Computed values

a freestanding (101)-oriented HfO<sub>2</sub> thin film 8 cation layers thick, cut from the ferroelectric orthorhombic Pca2_1 phase (c as the polar axis, uptake of 1 HCl per surface in a 36 Å² cell) was studied in one-shot HSE06 on r2SCAN+rVV10 orbitals and geometries (remark: this method missed its lab check; it may have no barrier to the lower form; sensitive to the arrangement of H; only metastable; the k-mesh can miss a band edge), where its ionisation energy (from the bulk band edge, polarization's positive face) equals 7.79 eV and its ionisation energy (from the bulk band edge, polarization's negative face) equals 10.10 eV.
Within one-shot HSE06 on r2SCAN+rVV10 orbitals and geometries, an M-phase (P21/c) ZrO<sub>2</sub> (111) film with 5 layers of metal ions and vacuum on both sides (HCl adsorbed on both faces, 3 per 49 Å² on each) (remark: this method missed its lab check; sensitive to the arrangement of H; the k-mesh can miss a band edge) is found to have an ionisation energy (from the bulk band edge, mean of both faces) of 9.07 eV.